Calculated properties

When Sn3In5Au3Cu (Cm) is calculated with MACE-MPA-0 (machine-learned potential), the E_f is -0.2 eV per atom.
We ran GGA-PBEsol on ordered In0.4Al0.6P0.8Sb0.2 (11-20) (R3m) (4.1 Å slab) and found that its calculated minimum direct energy gap is 1.927 eV.
When AlAsO4 (aluminum arsenate) (P21) is calculated with HSE06 hybrid DFT, the a is 5.161 Å, the b is 8.707 Å and the unit-cell edge length c is 5.233 Å.
When Nb2CN (11-20) (P-6m2) (4.5 Å slab) is calculated with r2SCAN meta-GGA, the nearest-neighbor distance averaged over all atoms is 2.032 Å, the vertical distance between the film's topmost and bottommost nuclei is 3.004 Å and the minimum interatomic distance is 1.968 Å.
When In2Zr (001) (I41/amd) (13.6 Å slab) is calculated with GGA-PBEsol, the calculated bandgap energy is 0.0 eV.
When Pb2SnS3 (Imm2) is calculated with HSE06 hybrid DFT, the calculated bandgap energy is 0.5 eV.
We ran r2SCAN meta-GGA on an Ir-for-Ti substitution in orthorhombic barium titanate (25% Ir-doped) and found that its calculated width of the largest electronic gap close to E_F is 1.851 eV and its calculated E_LUMO − E_HOMO is 0.000 eV. Experiment gives undoped BaTiO3 (phase not stated) a band gap of 3.41 eV (polycrystal, thermal gap extrapolated to 0 K from high-temperature redox enthalpies, high-temperature equilibrium conductivity).
When the (100) surface of In2Ga3P4As (Imm2) (6.0 Å film) is calculated with HSE06 hybrid DFT, the ionization potential is 5.5 eV.
We ran r2SCAN meta-GGA on Y8Si3Te3Se (R-3m) and found that its a is 8.374 Å and its unit-cell edge length c is 20.91 Å.
We ran PET-OMAD-S (machine-learned potential) on Sn3PbTeSe3 (Amm2) and found that its B_0 is 42 GPa.
We ran HSE06 hybrid DFT on NaScP2O7 (sodium scandium diphosphate) (C2) and found that its avg. distance from P to its 4 NNs is 1.535 Å.
When ZnAgPd3 (001) (C2/m) (14.1 Å slab) is calculated with r2SCAN meta-GGA, the DOS within ~0.2 eV of E_F is 0.367 states/eV per atom.
We ran rVV10 on ordered MoS0.5Te1.25Se0.25 (Pm) and found that its directionally averaged hole effective mass (harmonic mean) is 1.793 mₑ, its isotropic shear modulus μ (Hill approximation) is 26.78 GPa, its Young's modulus (Voigt–Reuss–Hill average) is 66.62 GPa, its max. Γ phonon freq. (computed cell) is 359.5 cm^-1, its mixing enthalpy with respect to Pmn21 Mo2STe3 and Pmn21 Mo2SSe3 is -0.245 meV per atom and its Poisson's ratio from the Hill-averaged bulk and shear moduli is 0.244.
When Ca substituting for Dy in RbDyO2 (R-3m) (1 in 7) is calculated with HSE06 hybrid DFT, the net spin magnetization integrated over the cell is 31 μ_B and the largest atomic spin magnetic moment is 4.995 μ_B.
We ran HSE06 hybrid DFT on an In-for-Cr substitution in hexagonal dichromium nitride (1 out of 18) and found that its DOS within ~0.4 eV of E_F is 0.617 states/eV per atom.
We ran DFT-LDA on ordered Cd0.5Zn0.5S (010) (Pmc21) (20.6 Å slab) and found that its calculated bandgap energy is 1.4 eV.
We ran GGA-PBEsol on a (100)-oriented film of In8Se (≈11 Å thick, In → Ga substitution at the outermost In sites) and found that its DOS within ~0.2 eV of E_F is 0.411 states/eV per atom.
When an As-for-N substitution (site 3 of 5) in Zr3Hf3CN5 (Pmm2) (1 out of 10) is calculated with r²SCAN+rVV10, the DOS within ~0.4 eV of E_F is 0.282 states/eV per atom.
We ran PET-OMat-S (machine-learned potential) on the (11-20) surface of TlCoBiCl6 (P312) (6.7 Å film) and found that its E_surf is 0.0 J m⁻².
When an As-for-Bi substitution (next to 1 Sb and 5 Se) in Bi3SbSe3 (P21/m) (1 out of 12) is calculated with HSE06 hybrid DFT (remark: doubtful: it includes the strain energy of another functional's geometry), the substitutional energy is 0.5 eV.
We ran HSE06 hybrid DFT on the (11-20) surface of TiRhZn (P-3m1) (4.3 Å film) (remark: doubtful: the average over energy may be far from the value at the Fermi level itself, and can even change the other way) and found that its DOS within ~0.2 eV of E_F is 0.454 states/eV per atom.
We ran WC on SnCoRh2 (100) (I4/mmm) (8.0 Å slab) and found that its DOS within ~0.2 eV of E_F is 1.410 states/eV per atom, its electron spin polarization in an energy window around E_F is -50.86 % and its largest atomic spin magnetic moment is 1.901 μ_B.
When In2AlB3P3Sb3 (P31m) is calculated with r2SCAN meta-GGA, the E_f is 0.0 eV per atom.
When CdPo (cadmium polonide) (F-43m) is calculated with HSE06 hybrid DFT (remark: doubtful: it includes the strain energy of another functional's geometry), the E_f is -0.4 eV per atom.